{"formula": "InGaAlP3", "sg": "Cm", "xc": "DFT (PBE)", "ΔE_mix vs. Imm2 Ga2AlP3 and Imm2 In2AlP3 [meV/atom]": 6.354}